First-principles data

1. surface-hydroxylated m-HfO2(-111) (2.3 OH_t and 2.3 OH_br per nm²), surface Hf atom (bonded to 6 O, and to N of the adsorbate; 1.8 Å below the adsorbate-free surface's top heavy atom) beside intact adsorbed BuNH2, coverage = 0.76/nm2: HSE06 ΔSCF on r²SCAN+rVV10 geometries (remark: its lab check passed, but had no case like this; its calibration, in a metal, may not carry over; less sure for a transition metal in a compound) core-level Hf 4f7/2 binding energy (from the vacuum level of the adsorbate-free surface, calibrated to one measured line) 21.39 eV